Calculated properties

Y2FeCo (space group #38); r²SCAN; first-neighbor distance r(Fe–Co) 2.27 angstrom; first-neighbor distance r(Y–Co) 2.97 angstrom; first-neighbor distance r(Y–Fe) 3.00 angstrom
K3Pr2SmO6 (space group #12); HSE06 (remark: 4f levels left out); calculated lowest direct bandgap 5.19 eV
Sc3Ni2Rh (space group #123); r²SCAN; ε_2 at 3 eV excluding the intraband (Drude) term 10; ε_2 at 5 eV excluding the intraband (Drude) term 12
Ag2NiPO4 (space group #31); r2SCAN+U; average Ag Bader charge 0.39 e; average Ni Bader charge 1.32 e; average P Bader charge 3.86 e; average O Bader charge -1.49 e
Li4NiPtO6 (space group C2); r2SCAN+U; valence-band hole effective mass at an angle of 2° to c 2.9 m0; b-axis hole effective mass 3.0 m0; effective mass of holes at 2° to the bc-plane normal 4.1 m0
BiScSe3 (space group #11); r2SCAN+rVV10; C44 18.6 GPa; C55 14.3 GPa; C66 22.5 GPa; C15 5.8 GPa; C25 4.2 GPa; C35 14.5 GPa
LiIrF5 (space group C2/c); r²SCAN; average volume per atom 12.9 Å3/atom
ordered Mg0.5Hg0.5S (space group #8); HSE06; calculated lowest direct bandgap 2.54 eV; bandgap calculated with spin–orbit coupling (SOC) 2.49 eV; calculated smallest direct gap including spin–orbit coupling (SOC) 2.52 eV
Hf2Co2Al (space group Immm); r²SCAN; ε_2 at 3 eV excluding the intraband (Drude) term 15; ε_2 at 5 eV excluding the intraband (Drude) term 8.7
TlAg2GaTe4 (space group I-4); r2SCAN+rVV10; formation energy relative to the convex hull 47 meV/atom; E_coh per atom 2.92 eV atom⁻¹; ρ_calc 6.43 g/cm^3; formation energy E_f calculated with spin–orbit coupling (SOC) -0.202 eV atom⁻¹
Heusler Pd2MnSb (space group Fm-3m); r²SCAN; 4d orbital population per Pd atom (occupied states) 9.4; occupied Pd 4d band center relative to the Fermi level -3.45 eV; 3d orbital population per Mn atom (occupied states) 5.5; occupied Mn 3d band center relative to the Fermi level -3.58 eV; 5s orbital population per Sb atom (occupied states) 1.6; occupied Sb 5s band center relative to the Fermi level -10.26 eV
Mn7Pd9 (space group #139); r²SCAN; relative change in magnetic moment per unit volumetric strain, (dM/M)/(dV/V) 0.38; bulk modulus (K) 145 GPa
Sc4PtCu3 (space group #123); r²SCAN; reflectivity for light of wavelength 450 nm 26 %; reflectivity for light of wavelength 550 nm 38 %; reflectivity for light of wavelength 633 nm 51 %; reflectivity for light of wavelength 650 nm 53 %
ErCo(CN)6 (space group #194); r²SCAN; average atomic basin volume of erbium from Bader analysis 14.2 Å^3; average atomic basin volume of cobalt from Bader analysis 7.7 Å^3; average atomic basin volume of carbon from Bader analysis 10.4 Å^3; average atomic basin volume of nitrogen from Bader analysis 21.4 Å^3
La2Ti2O7 (space group Cmc21); r²SCAN; B/G 1.99; longitudinal wave velocity 6.39 km s⁻¹; transverse sound velocity 3.51 km s⁻¹; average acoustic velocity 3.91 km s⁻¹; Debye temperature 499 K; amorphous limit of the lattice thermal conductivity 1.4 W/(m·K)
AcMgSnBr (space group #166); r²SCAN; non-SOC r2SCAN band gap 0.86 eV